DFT results

r²SCAN run on YFeNi3Pt (P-6m2) (remark: doubtful: it includes the strain energy of another functional's geometry) finished: E_mix (ref. YFeNi4 and YFePt4, both P-6m2) = -35.60 meV atom⁻¹